DFT results

With HISS, we obtain for a Si vacancy near the SiO₂-covered polar faces of 4H-SiC (z = 3.2 Å on the 4H-SiC side of interface 1 (Si-face (0001) 4H-SiC against SiO₂), bonded to 4 C atoms) (remark: one site in one model; the same calculation in HSE06 missed its lab check) a transition level above valence band of 4H-SiC (-1/-2) of 2.62 eV and a transition level above valence band of 4H-SiC (-2/-3) of 3.11 eV.